DFT results

| Formula | Symmetry | Case | Method | Remark | Result |
|---|---|---|---|---|---|
| Ru | P63/mmc | ordered alloy with Pb on 1 of 16 Ru sites, neutral Ru15Pb cell of symmetry P-6m2, in tension along [0001], other stresses relaxed | r2SCAN | run without spin, though a magnetic state lies lower at the highest stress | stored elastic energy at 1% elongation 1.9 meV/atom; stored elastic energy at 2.5% elongation 11.6 meV/atom; stored elastic energy at 5% elongation 43.8 meV/atom; stored elastic energy at 7.5% elongation 91.8 meV/atom; stored elastic energy at 8.8% elongation 120.0 meV/atom; stored elastic energy at 10% elongation 149.5 meV/atom |
| VC | Fm-3m | in tension along [100], other stresses relaxed | r2SCAN | past the first instability in r2SCAN | stored elastic energy at 5% elongation 34.8 meV/atom; stored elastic energy at 7.5% elongation 71.3 meV/atom; stored elastic energy at 10% elongation 115.4 meV/atom; stored elastic energy at 12.5% elongation 164.5 meV/atom; stored elastic energy at 15% elongation 216.0 meV/atom; stored elastic energy at 17.5% elongation 268.2 meV/atom |